| Formula | Symmetry | Case | Functional | Strain perpendicular to the (0001) plane [%] |
|---|---|---|---|---|
| Ge3Bi2Te6 | R3m | -0.8% biaxial strain in the (0001) plane | rev-vdW-DF2 | 0.932 |